First-principles data

We ran r²SCAN on CuAg2Zn3 in Cmmm and found that its CIE 1976 lightness is 84, its a* value is 15, its CIELAB yellow-blue coordinate b* is 10 and its CIELAB chroma C* is 18.

We ran r²SCAN on BaAu3As in I4mm and found that its CIE 1976 lightness is 76, its a* value is -4, its CIELAB yellow-blue coordinate b* is -1 and its CIELAB chroma C* is 4.

We ran r²SCAN on Ba2Ga2Ge2As in C2/m and found that its CIE 1976 lightness is 75, its a* value is -2, its CIELAB yellow-blue coordinate b* is 2 and its CIELAB chroma C* is 3.

We ran r²SCAN on PtBi2S in R-3m and found that its CIE 1976 lightness is 84, its a* value is -3, its CIELAB yellow-blue coordinate b* is 0.00 and its CIELAB chroma C* is 3.

When Sc5Mg2Pd2Ga in P4/mbm is calculated with r²SCAN, the CIE 1976 lightness is 79, the a* value is -2, the CIELAB yellow-blue coordinate b* is 3 and the CIELAB chroma C* is 3.

We ran r²SCAN on Y2RuIr3Ge4 in P-4m2 and found that its CIE 1976 lightness is 76, its a* value is 0.00, its CIELAB yellow-blue coordinate b* is 2 and its CIELAB chroma C* is 2.

When Mg2Pt5In in Pbam is calculated with r²SCAN, the CIE 1976 lightness is 86, the a* value is -1, the CIELAB yellow-blue coordinate b* is 5 and the CIELAB chroma C* is 5.

We ran r2SCAN+rVV10 on Ba2Au2P in C2/m and found that its CIE 1976 lightness is 68, its a* value is 2, its CIELAB yellow-blue coordinate b* is 0.00 and its CIELAB chroma C* is 2.

We ran r²SCAN on Y2Au4ZnSi3 in P-4m2 and found that its CIE 1976 lightness is 74, its a* value is -3, its CIELAB yellow-blue coordinate b* is -2 and its CIELAB chroma C* is 4.

When Mg3AgSn2 in P4/mmm is calculated with r²SCAN, the CIE 1976 lightness is 92, the a* value is 0.00, the CIELAB yellow-blue coordinate b* is 2 and the CIELAB chroma C* is 2.

When Sc4ZrP5 in Immm is calculated with r²SCAN, the CIE 1976 lightness is 70, the a* value is -2, the CIELAB yellow-blue coordinate b* is 0.00 and the CIELAB chroma C* is 2.

When Ba2MgAg6Zn in C2/m is calculated with r²SCAN, the CIE 1976 lightness is 87, the a* value is -1, the CIELAB yellow-blue coordinate b* is 5 and the CIELAB chroma C* is 5.

When CaYPd2 in P4/mmm is calculated with r²SCAN, the CIE 1976 lightness is 81, the a* value is 1, the CIELAB yellow-blue coordinate b* is 20 and the CIELAB chroma C* is 20.

When ZrRh2Pd in P4/mmm is calculated with r²SCAN, the CIE 1976 lightness is 78, the a* value is -5, the CIELAB yellow-blue coordinate b* is -5 and the CIELAB chroma C* is 7.

We ran r²SCAN on YScPt2 in P4/mmm and found that its CIE 1976 lightness is 76, its a* value is -1, its CIELAB yellow-blue coordinate b* is 22 and its CIELAB chroma C* is 22.

When Ti4CuAuN2 in P-6m2 is calculated with r²SCAN, the CIE 1976 lightness is 77, the a* value is -1, the CIELAB yellow-blue coordinate b* is 1 and the CIELAB chroma C* is 2.